A Ga atom (with a share of the trapped electrons; neighbours O at 1.90, 2.00 and 2.06 Å; H at 1.79 Å; nearest metal In at 2.75 Å; 1.5 Å from the defect) at an O vacancy holding one H (charge -1; as H on metal; the missing O was bonded to 2 In and 1 Ga; nearest metals Ga at 1.5 Å, In at 2.0 Å, In at 2.6 Å, In at 3.2 Å and Ga at 3.2 Å) in amorphous indium-gallium oxide (2:1 In:Ga) was studied in r2SCAN meta-GGA (remark: such values missed their lab check; a learned potential made the glass; it may ionize in a larger cell; metals trap two of the electrons, and in HSE06 such forms are almost never as stable as charge +1), where its quadrupole coupling C_Q of ⁷¹Ga equals -12.4 MHz and its field-gradient asymmetry η equals 0.49.
An O atom (bonded to 1 In and 3 Zn; 2.89 Å from the defect) at an O vacancy holding one H (charge +1; as H on metal; the missing O was bonded to 2 In and 2 Zn; nearest metals Zn at 1.7 Å, In at 2.0 Å, In at 2.6 Å, Zn at 2.8 Å and Zn at 3.0 Å) in amorphous indium gallium zinc oxide with an atomic ratio of In:Ga:Zn = 5:1:6 was studied in r2SCAN meta-GGA (remark: such values missed their lab check; a learned potential made the glass), where its quadrupole coupling C_Q of ¹⁷O equals 2.72 MHz and its field-gradient asymmetry η equals 0.56.
Zn-on-Hf substitutional defect near the amorphous HfO₂/amorphous In₃GaZn₂O₈ heterointerface (2.5 Å into the amorphous HfO2 from interface 2, at a site bonded to 7 O) was studied in TASK (remark: one site in one model; a metastable level in HSE06; the same calculation in HSE06 missed its lab check), where its transition level above valence band of amorphous In3GaZn2O8 (-1/-2) equals 0.21 eV.
Within HSE06 hybrid DFT, hafnium-site silicon paired with hafnium-site yttrium in Hf1 O2 (Pca2₁) (charge 0, spin 1/2, about C1 symmetry, nucleus: O with 2 Hf at 1.99 to 2.05 Å and 1 O at 2.19 Å, with the most spin) (remark: a lower, rearranged state exists; the electron may be partly the host's own) is found to have an isotropic ¹⁷O hyperfine coupling a of -45.7 MHz, an axial ¹⁷O hyperfine coupling b (A∥ = a + 2b) of -97.1 MHz, a quadrupole coupling eQVzz/h of ¹⁷O of -10.3 MHz, a field-gradient asymmetry η of 0.33, a net spin on the atom (in its Voronoi cell) of 0.607 electrons and a net s spin on the atom (in its PAW sphere) of 0.010 electrons.
Within r2SCAN+rVV10, the etch step (*O)3Si(OSi(CH3)3) + HF(g) + HF(g) → (*O)2SiF(OSi(CH3)3) + *OH + HF(g) (HF breaking the Si-O back bond, with a second HF as the proton's relay) on amorphous SiO2 with 2.1 OSiMe3 and 2.1 OH per nm² (at the Si that starts bonded to O at 1.60, O at 1.60, O at 1.66 and O at 1.66 Å, whose 1.66 Å bond breaks, 1.45 nm² cell) (remark: one patch of a glass that a learned potential made; one site of one small amorphous model; the reference surface relaxed to a lower form) is found to have a lower bound on the transition state's imaginary frequency of 436 cm-1.
Within rev-vdW-DF2, the reaction SiH3N(CH3)2* → SiH2N(CH3)2* + H* on Si-terminated TaSi2(10-12) precovered with 7.9 Cl per nm² (1.53 nm² cell) (remark: the layer has a lower arrangement that the search missed; the surface itself rearranges; the layer rearranges into a higher form than its reference, and a lower one may exist; may include a further rebuilding of the surface) is found to have a Si-H distance in the transition state (breaking bond) of 2.29 Å, a magnitude of the transition state's imaginary frequency (rigid slab) of 349 cm-1, a net Bader charge on the adsorbate in the transition state of -0.70 e and a zero-point correction to the forward barrier of -0.06 eV.
Within r2SCAN + T-matrix and Boltzmann transport, S on Ge's site in zinc-blende GeSi (F-43m) (ordered model, neutral) (remark: this method missed its lab check; rough, as its electronic state depends on the k-points; the real, disordered material conducts heat much less well; rough, as a distortion around the defect is nearly unstable; sensitive to a small gap between the defect's levels) is found to have a threshold defect concentration (lowering the lattice thermal conductivity at 300 K by 10%) of 3.1e+17 cm⁻³ and a threshold defect concentration (lowering the lattice thermal conductivity at 300 K by 50%) of 8.5e+18 cm⁻³.
the aqueous [Hf(C₂H₃O₂)₂(H₂O)₄]²⁺ ion (dodecahedral, singlet, ligand bound by 4 carboxyl O; ligand, in any protonation state: acetate) was studied in ωB97M-V/SMD//B3LYP-D4 with no outer waters, where its intrinsic atomic orbital charge on Hf equals 1.84 e, its mean intrinsic atomic orbital charge per acetate ligand equals -0.43 e, its mean intrinsic atomic orbital charge per water ligand equals 0.26 e and its intrinsic atomic orbital charge on the most positive H equals 0.458 e.
Within HSE06-D3(BJ)//r2SCAN+rVV10, the reaction O-H* + ZnEt2 → O-ZnEt* + C2H6 (first ligand exchange) on GaN (0001) terminated by OH on 75% of the top Ga sites and H₂O on the other 25% (1.05 nm² cell) (remark: r2SCAN+rVV10 missed its lab check on barriers; a higher saddle may lie on the way; other bonds change too; the polar slab has an unscreened field; the saddle covers only a later part of the step) is found to have an activation barrier (from the start of the path) of 0.05 eV, a transition-state energy (relative to the separated reactants) of -2.44 eV and an overall barrier (largest rise from any state to a later one, desorption included) of 0.24 eV.
an intermediate of the gas-phase ligand exchange Nb((CH3)3CN)(N(CH3)2)3 + Al(CH3)2Cl → Nb((CH3)3CN)(N(CH3)2)2Cl + Al(N(CH3)2)(CH3)2 (singlet, with both the old and the new bonds) was studied in r2SCAN-D4//ωB97X-D3(BJ) (remark: not checked against measurements), where its enthalpy at 298 K relative to the separated reactants equals -150.2 kJ/mol.
Within HSE06 hybrid DFT, Sc-W co-doped m-Hf₀.₅Zr₀.₅O₂ (P21/c), 12.5 cat% Sc and 6.25 cat% W (stress-free, one quasi-random Hf13Zr13Sc4W2O64 cell) (remark: not checked against measurements) is found to have a calculated band gap (counting any defect levels) of 3.87 eV.
Within HSE06+D3(BJ), an N vacancy with added F near the interface of h-BN on monolayer MoS₂ (1.8 Å into the h-BN from interface 1) (remark: one site in one model; includes a wider rearrangement of the stack; its depth differs with its charge; this method missed its lab check) is found to have a transition level above valence band of monolayer MoS2 (+2/0) of 1.24 eV.
A Zn atom (bonded to 4 O at 1.89 to 2.05 Å) in amorphous indium gallium zinc oxide with an atomic ratio of In:Ga:Zn = 1:3:6 (defect-free, quenched sample 8) was studied in r2SCAN with semicore states (remark: such values missed their lab check; a learned potential made the glass; the sign means little, as η is near 1), where its quadrupole coupling C_Q of ⁶⁷Zn equals -19.4 MHz.
Within rev-vdW-DF2, the decomposition of Si₃H₈* to SiH₃SiH₂SiH₂* + H* over silicon-terminated tetragonal MoSi₂(112) with preadsorbed fluorine (14.5 atoms/nm²) (1.24 nm² cell) (remark: the layer has a lower arrangement that the search missed; the barrier may be far too high, as the path may not begin at the reactant's lowest pose; the surface itself rearranges; counts from the reactant's rearranged layer; the top may be too high, as its layer is in a higher form than the reactant's; may include a further rebuilding of the surface) is found to have a Si-H distance in the transition state (breaking bond) of 1.65 Å, a magnitude of the transition state's imaginary frequency (rigid slab) of 103 cm-1, a net Bader charge on the adsorbate in the transition state of 0.17 e and a zero-point correction to the forward barrier of -0.02 eV.
a Zn monomer at a close-packed step on V(110) was studied in r2SCAN+rVV10 (remark: this method missed its lab check on barriers; the program warned about an electronic state), where its hopping barrier on the upper terrace equals 0.180 eV, its barrier for descending the step by a hop, from its upper edge equals 0.740 eV, its Ehrlich-Schwoebel barrier by a hop (descent saddle less terrace saddle) equals 0.706 eV, its barrier for descending the step by exchange, from its upper edge equals 0.452 eV and its Ehrlich-Schwoebel barrier by exchange (descent saddle less terrace saddle) equals 0.418 eV.
A Ru atom (bonded to H and 6 C, and to 3 Ru of the surface) of intact adsorbed RuCp2 on clean Ru(0001) (coverage 0.99 per nm²) was studied in PBEsol ΔSCF on r2SCAN+rVV10 geometries (remark: not checked against measurements; partly dissociated, with a bond stretched by over 18%; less sure for a transition metal in a compound), where its core-level Ru 3d5/2 binding-energy shift (relative to Ru bonded to 10 C in gaseous RuCp2, after adding the adsorbate-free surface's work function) equals -0.66 eV.
In_Ta defect at a depth of 3.3 Å in N-terminated ε-TaN(10-11) was studied in RPBE on rescaled rev-vdW-DF2 geometries (remark: the same calculation in rev-vdW-DF2 missed its lab check on pure metals), where its substitution energy (In taken from gaseous InH3 minus 3/2 H2, Ta returned to solid Ta) equals 2.66 eV.
Within transition-state theory on rev-vdW-DF2 with r2SCAN+rVV10's prefactor, an isolated In adatom on H-terminated Si(100)-(2×1) (one H per dimer atom) (remark: the same calculation in r2SCAN+rVV10 missed its lab check on barriers) is found to have a rate per path of hopping in the easiest direction (25 °C) of 9e+06 s⁻¹, a rate per path of hopping in the easiest direction (100 °C) of 8.6e+07 s⁻¹, a rate per path of hopping in the easiest direction (250 °C) of 1.1e+09 s⁻¹ and a rate per path of hopping in the easiest direction (400 °C) of 4.7e+09 s⁻¹.
Within optB88-vdW//rev-vdW-DF2, the reaction chd* → cyclo[CH2CHCHCHCHCH]* + H* on Ir(111) precovered with 1.9 (EtCp) per nm² (1.61 nm² cell, chd: 1,3-cyclohexadiene) (remark: the same calculation in rev-vdW-DF2 missed its lab check on clean surfaces' barriers; the clean surface's cell may differ in width) is found to have an energy of the transition state less that on the clean surface, both relative to the gas of 0.40 eV.
Within HSE06 ΔSCF on r2SCAN+rVV10 geometries, a surface F atom (bonded to 3 Zn; 1.8 Å below the adsorbate-free surface's top heavy atom) beside reacted ClF3 (split into ClF2 (on O and Zn) and F (on Zn)) on fluorinated wurtzite ZnO(10-10), with 11.9 F per nm² (coverage 0.75 per nm²) (remark: its lab check passed, but had no case like this; the surface is metastable, as it has a lower form; other products may be lower) is found to have a core-level F 1s binding energy (from the vacuum level of the adsorbate-free surface, calibrated to one measured line) of 691.75 eV.
An O atom (bonded to 2 Ga and 1 Zn at 1.82 to 1.97 Å) in amorphous indium gallium zinc oxide with an atomic ratio of In:Ga:Zn = 1:2:1 (defect-free, quenched sample 5) was studied in LAK on r2SCAN geometries (remark: such values missed their lab check; a learned potential made the glass; the sign means little, as η is near 1), where its quadrupole coupling C_Q of ¹⁷O equals -5.08 MHz.
Within harmonic transition-state theory on RPBE//rev-vdW-DF2, the reaction CH3C(O)CHCHCHCH* → CH2C(O)CHCHCHCH* + H* on Pt(111) is found to have a log10 of the forward rate constant in s⁻¹ (200 °C) of 1.9, a log10 of the forward rate constant in s⁻¹ (300 °C) of 3.7, a log10 of the forward rate constant in s⁻¹ (400 °C) of 4.9 and a log10 of the backward rate constant in s⁻¹ (300 °C, per site at unit coverages) of 5.0.
Within DFT (PBEsol), Si diffusion along the coincidence interface of Mo(110) with β-Si₃N₄(0001) (matched at 15:2 surface cells, rotated by 19.5°, Si3N4 strained by 3.6% and 1.5%) (remark: the same calculation in r2SCAN missed its lab check; an idealized interface) is found to have a segregation energy from its most stable site in bulk Mo (negative if bound) of -0.54 eV.
Within r2SCAN meta-GGA, a free-standing 0.49 nm thick (100) film of Al2 Pt1 (Fm-3m) (3 atomic layers, both faces Al-terminated, 300 K, current along [011]) (remark: not checked against measurements) is found to have a ballistic conductance per width of 4.44 G₀/nm, a ballistic conductance per cross-sectional area of 0.699 ×10¹⁵ S/m², a ratio to the bulk's ballistic conductance per area of 0.786 and a ratio to the bulk's conductivity (at the same constant relaxation time) of 0.732.